DFT results

Within PBEsol, tetragonal (P42/nmc) HfO2 with In on 6.25% of the cation sites and compensating vacancies on 1.56% of the O sites (clamped to the polar phase's (111) plane at +2% biaxial strain, in its own lowest orientation, one quasi-random Hf30In2O63 cell) (remark: the same calculation in r2SCAN+rVV10 missed its lab check; the tetragonal cell is distorted, and is tetragonal only on average) is found to have an average clamped static dielectric constant of 32.7, a clamped out-of-plane static dielectric constant, with the fourfold axis tilted about 55° from the normal of 28.8, a minimum principal value of the static relative permittivity tensor at fixed strain of 20.3, a middle eigenvalue of the static dielectric tensor at fixed strain of 34.5 and a largest principal static dielectric constant at fixed strain of 43.3.
Within r2SCAN+rVV10, monoclinic (P21/c) HfO2 with Ti on 12.5% of the cation sites (clamped to the polar phase's (001) plane at 0% biaxial strain, in its own lowest orientation, one quasi-random Hf28Ti4O64 cell) (remark: not checked against measurements) is found to have an average clamped static dielectric constant of 19.9, a static ε^S33 in the film frame, long axis along the normal and twofold axis in the plane of 16.0, a mean high-frequency relative permittivity of 4.88, a minimum principal value of the static relative permittivity tensor at fixed strain of 15.4, a middle eigenvalue of the static dielectric tensor at fixed strain of 21.8 and a largest principal static dielectric constant at fixed strain of 22.6.
rock-salt MgO with 1 Be for Mg in 16 formula units (stress-free, space group R3m, pseudocubic axes a ≤ b ≤ c, single domain at 0 K and fixed strain) was studied in PBEsol (remark: the same calculation in r2SCAN+rVV10 missed its lab check; r2SCAN+rVV10 misses the rise in permittivity seen in real (Be,Mg)O films), where its orientationally averaged static dielectric constant equals 10.5, its static dielectric constant ε0 in the a direction equals 10.5, its b-axis static dielectric constant equals 10.5 and its static dielectric tensor component εcc equals 10.5.
the P21/c monoclinic phase of Hf0.25Zr0.75O2 with Ge dopants occupying 6.25% of cation sites (relaxed lattice parameters and positions (zero stress), one Zr23Hf7Ge2O64 SQS, no configurational averaging) was studied in PBEsol, where its average clamped static dielectric constant equals 20.0, its minimum principal value of the static relative permittivity tensor at fixed strain equals 16.8, its middle eigenvalue of the static dielectric tensor at fixed strain equals 20.5 and its largest principal static dielectric constant at fixed strain equals 22.6.